Computed values

## RuAl(110) (clean surface), surface Ru atom (bonded to 6 Al and 4 Ru, and to N of the adsorbate; level with the adsorbate-free surface's top heavy atom; one of 2 alike) beside reacted NF3 (split into N (on Al and Ru) and 3 × F (on Al and Ru)), surface coverage 1.00 nm⁻²
r2SCAN+rVV10 results
remark: other products may be lower
smallest bonded Ru–Al distance: 2.52 Å
longest Ru–Al bond length: 2.70 Å
minimum Ru–Ru bond length: 2.82 Å
upper end of the Ru–Ru bond-length range: 3.13 Å
bond length between surface Ru and adsorbate N: 1.85 Å